Simulation summary

When the (110) face of cubic TaC (thickness t = 11.0 Å) is calculated with r2SCAN+D3(BJ), the surface energy is 3.9 J/m2. In the lab, TaC (phase not stated) shows a mean surface energy of 1.29 J/m² (1373 K).
We ran LAK on the (001) surface of FeAsS in P21/c (10.7 Å film) (remark: doubtful: it includes the strain energy of another functional's geometry) and found that its surface energy is 1.0 J/m2.